Calculated properties

According to r2SCAN+U, BO₄W (space group Amm2) has a total magnetic moment per atom of 0.0 μB per atom.

According to r2SCAN+rVV10, Sr4BiO3 (space group R-3m) has a rigidity modulus of 38 GPa and a Young's modulus of elasticity of 97 GPa.

At the r2SCANh level, F₄LiSTa (space group P4/nmm) shows a heat of formation of -3.0 eV atom⁻¹.

According to r2SCAN, Fe2CoAs2P4 (space group P-1) has a volume per atom of 13 A^3/atom.